a-SiO2 slab with 4.1 surface OH per nm², reaction O-[C4H12NSi]* + HfCp(OMe)3 → O-Hf(C5H5)(OMe)2* + [C4H12NSi]OMe (HfCp(OMe)3 = (cyclopentadienyl)trimethoxohafnium) at a full inhibitor layer of bis(dimethylamino)dimethylsilane (bound by SiMe2(NMe2)2 + H* → SiC4H12N* + C2H7N; 2.1 per nm²), at a gas pressure of 10 Pa, in a 1.45 nm² simulation cell | transition-state theory on optB88-vdW//r2SCAN+rVV10 (remark: not checked against measurements; an unconfirmed saddle; one patch of a glass that a learned potential made; the separated products may be too high; the slab has a lower form; with estimated vibrations) | common logarithm of the net per-site reaction rate in s⁻¹ at 150 °C, competition from other reactions ignored: -15.1 | common logarithm of the net per-site reaction rate in s⁻¹ at 250 °C, competition from other reactions ignored: -13.4 | common logarithm of the net per-site reaction rate in s⁻¹ at 350 °C, competition from other reactions ignored: -12.2
scandium trialuminide [Pm-3m], V_Sc–I complex, I coordinated by 3 Sc and 9 Al, one Al displaced from its lattice site onto the Sc sublattice | r²SCAN | nearest I–Sc separation: 2.90 Å | nearest I–Al separation: 3.02 Å | d(I–V_Al) with the vacancy at the nearest ideal Al site: 0.01 Å
surface reaction chain-C6(ads) → CCCC(ads) + C2(ads) on Ir(211), chain-C6: a chain of bare carbon atoms | optB88-vdW//rev-vdW-DF2 (remark: the same calculation in rev-vdW-DF2 missed its lab check) | barrier height from the adsorbed reactant to the transition state: 0.99 eV
[WF6]- in aqueous media, octahedral, one unpaired electron | ωB97M-V/SMD//B3LYP-D4 with no outer waters | intrinsic atomic orbital (IAO) charge of the W atom: 2.28 e | mean q_IAO per F ligand: -0.55 e | N_α − N_β on W: 0.85